Crystal & Symmetry & Functional & Remark & Result \\
\hline
barium oxide (100) [Fm$\bar{3}$m] covered by Gd$_2$BiO$_2$ (001) [I4/mmm], lattice match 2 & - & r2SCAN+rVV10 with HSE06 band edges & this method failed a lab check: a barrier's change between two metals on one substrate; 4f levels left out & n-type SBH 1.92 eV; p-type SBH 1.31 eV \\
film of sodium fluoride (100) [Fm$\bar{3}$m] on zirconium(IV) nitride (100) [Pnma] & - & r2SCAN+rVV10 & - & interfacial work of separation 0.979 J/m2; shortest nearest-neighbour distance across the interface 2.15 Å; interface dipole -1.81 eV \\
SrMg$_2$Sb$_2$ (10$\bar{1}$1) [P$\bar{3}$m1]/SrMg$_2$Bi$_2$ (10$\bar{1}$1) [P$\bar{3}$m1] heterojunction & - & r2SCAN+rVV10 with HSE06 band edges & - & ΔE$_v$ (SrMg$_2$Sb$_2$ relative to SrMg$_2$Bi$_2$) -0.731 eV; ΔE$_c$ (SrMg$_2$Sb$_2$ relative to SrMg$_2$Bi$_2$) -0.000423 eV \\
strontium orthotitanate (001) [I4/mmm] covered by ruthenium (10$\bar{1}$0) [P6$_3$/mmc] & - & r2SCAN+rVV10 with HSE06 band edges & this method failed a lab check: a barrier's change between two metals on one substrate & n-type SBH 0.402 eV; p-type SBH 3.13 eV \\
carbon (110) [Fd$\bar{3}$m] covered by Co$_2$MnSi (111) [Fm$\bar{3}$m], lattice match 3 & - & r2SCAN+rVV10 with HSE06 band edges & this method failed a lab check: a barrier's change between two metals on one substrate & n-type SBH 4.27 eV; p-type SBH 1.04 eV \\
calcium sulfide (100) [Fm$\bar{3}$m]/indium phosphide (100) [F$\bar{4}$3m] heterojunction, lattice match 2 & - & r2SCAN+rVV10 with HSE06 band edges & - & ΔE$_v$ (CaS relative to InP) -1.64 eV; ΔE$_c$ (CaS relative to InP) 0.370 eV \\
GeSi$_3$O$_8$ & C2 & r²SCAN & - & ΔE$_f$ -2.7 eV/atom \\
AuGa2 on GaAs(110) & - & r2SCAN with HSE06 band edges & this method failed a lab check: a barrier's change between two contacts on one III–V crystal; this method failed a lab check: a barrier's change between two nitrides or other such compounds on Si or Ge & n-type SBH 0.811 eV; p-type SBH 0.414 eV \\